crystal; symmetry; system; method; remark; substitution energy E_sub [eV]
orthorhombic ordered Mg0.2Zn0.8O; No. 71; Ga dopant on a Zn site (site 1 of 2), 1 in 20; r2SCAN+SOC; -; 0.7
2H-TaSe2; P63/mmc; Fe substituting for Ta, 1 in 8; rVV10; -; 1.4
cubic Cu3AsSe4; No. 215; P dopant on an As site, 1 in 8; r2SCAN+SOC; doubtful: it includes the strain energy of another functional's geometry; 0.1
isoferroplatinum (FePt3); -; Mo dopant on a Pt site, 1 in 24; PET-OMat-S (machine-learned potential); not the ground state; -0.2
monoclinic Y2Sc3In3N8; No. 12; Pb dopant on an Y site, 1 in 4; r2SCAN+rVV10; -; 6.8
δ-Pd2Al3; No. 164; Lu dopant on a Pd site, 1 in 12; r2SCAN+SOC; -; 3.4
Co2FeAl; Fm-3m; Ga substituting for Al, 1 in 8; GGA-PBEsol; -; 0.4
monoclinic Hf6O; No. 12; P dopant on an O site, 1 in 4; r²SCAN; -; 4.3
monoclinic MgCu2SiSTe3; No. 8; Sb dopant on a Te site (site 1 of 2), 1 in 12; LDA; doubtful: it includes the strain energy of another functional's geometry; 1.1
Mg3TaPd4; P4/mmm; Nb substituting for Ta, 1 in 4; SevenNet-0 (machine-learned potential); -; -0.1
monoclinic Mo5Si3; No. 15; Au dopant on a Mo site (6-fold site), 1 in 20; PET-OMat-S (machine-learned potential); -; 2.4
ZrNbTe4; P-3m1; Cr substituting for Nb, 1 in 4; HSE06; doubtful: it includes the strain energy of another functional's geometry; 0.0
cubic In2Ge2O7; No. 227; Ca dopant on an In site, 1 in 8; mBEEF; doubtful: it includes the strain energy of another functional's geometry; -2.0
monoclinic Si; No. 11; substitutional P dopant (site 6 of 9), 1 in 36; HSE06; doubtful: it includes the strain energy of another functional's geometry; 0.4
KAg2AlF6; R-3; Ca substituting for K, 1 in 4; r²SCAN; -; -1.8
monoclinic Cd5ZnS6; No. 6; Al dopant on a Cd site (site 1 of 5), 1 in 20; HSE06; doubtful; 0.3
rhombohedral AuGaS2; No. 166; N dopant on a S site, 1 in 14; r²SCAN; -; 2.6
trigonal Co2AlSi2; No. 164; Sc dopant on an Al site, 1 in 9; HSE06; doubtful: it includes the strain energy of another functional's geometry; 0.6
cubic AuZnGe; No. 216; Hg dopant on an Au site, 1 in 8; r²SCAN; doubtful; 0.9
tetragonal Sr2Cu4GeP3; No. 115; As dopant on a P site (4-fold site), 1 in 12; MS-B86bl; doubtful: it includes the strain energy of another functional's geometry; -0.2
L12 Pt3Sn; Pm-3m; Al substituting for Sn, 1 in 8; r2SCAN-L; doubtful: it includes the strain energy of another functional's geometry; -1.1
Ba3Ru2NiO9; P-3m1; Re substituting for Ru, 1 in 4; r2SCAN+rVV10; not the ground state; -2.6
powellite (CaMoO4); -; Ti dopant on a Ca site, 1 in 4; HSE06; doubtful: it includes the strain energy of another functional's geometry; 2.9
stannite-type Cu2CdSnTe4; -; Mo dopant on a Cd site, 1 in 4; PET-OMat-S (machine-learned potential); -; 2.4